First-principles data

DFT-PBE gives zirconium tantalum boride (ZrTaB$_{2}$) (space group P4/mmm) (using the ZrTaC$_{2}$ cell parameters) a density of states N(E) averaged over approximately E$_{F}$ ± 0.2 eV of 0.290 states/eV per atom and an average v$_{F}$ of 8.120 10⁵ m/s. DFT-r2SCAN gives PdNi$_{3}$GeSi (space group Pmma) a computed energy band gap of 0.00 eV. DFT-r2SCAN predicts that ZnGa$_{4}$ intermetallic (space group Ccce) (remark: doubtful) has an E$_{f}$ of 0.09 eV/atom. DFT-PBEsol gives ZrHfO4 (space group C2) a mass density of 3.060 g/cm³, an average nearest-neighbour interatomic distance of 1.942 Å, a unit-cell parameter a of 11.00 Å, a lattice constant b of 6.350 Å, a cell length c of 10.37 Å and a ∠(a, c) of the conventional cell of 90.00 deg. DFT-PBE predicts that a 2D sheet of SnSSe has a hole effective mass (harmonic mean over directions) of 0.419 m0 and a mean 2D Young's modulus of 59.90 N/m. DFT-PBEsol predicts that Sr2ZrTiO6 (space group I4/m) (-2.25% uniaxial strain along [110]) has a volume per atom of 12.6 A^3/atom. DFT-PBEsol predicts that a sheet of AlIn4GaTe3Se3 (+0.75% biaxial strain in its plane) has an elastic strain energy of 0.592 meV per atom and an average in-plane stress σ$_{2D}$ (+ tensile, − compressive) of 0.514 N/m. rev-vdW-DF2 gives scandium gallium germanide (Sc$_{3}$GaGe) (space group Pm$\bar{3}$m) an E$_{f}$ of -0.16 eV/atom. optB88-vdW gives calcium platinum phosphide (CaPt$_{2}$P$_{2}$) (space group I4/mmm) a volume per atom of 17.6 A^3/atom. r²SCAN+D4 predicts that LaAu$_{3}$SiAl (space group P2/m) (-4.5% strain along [100], no Poisson relaxation) has a density of states N(E) averaged over approximately E$_{F}$ ± 0.2 eV of 0.341 states/eV per atom. optB88-vdW gives zinc tin sulfide (ZnSnS$_{2}$) (space group Imma) an E$_{f}$ of -0.48 eV/atom. DFT-PBEsol predicts that cadmium tin oxide (CdSnO$_{3}$) (space group R32) (+1.6% equibiaxial strain in (11$\bar{2}$0)) has a computed energy band gap of 0.37 eV. In experiments on unstrained CdSnO3 (perovskite), the band gap is 3.0 eV. DFT (LDA) gives platinum copper arsenide (PtCu$_{3}$As$_{2}$) (space group P$\bar{4}$m2) (strained +3% in shear between [001] and [110]) (remark: doubtful) a shear stress component of 0.281 GPa. DFT-PBE predicts that WTiC (space group Pna21) has an E$_{f}$ of -0.51 eV/atom. DFT-PBEsol gives chalcopyrite CdSiAs$_{2}$ a computed energy band gap of 0.58 eV. Measurements on it find a band gap of 1.6 eV (chalcopyrite, 298 K). DFT-r2SCAN gives Pt2GeSi (space group P4/mmm) (remark: without LO-TO splitting) a highest-frequency Γ mode without LO–TO splitting of 163 cm⁻¹.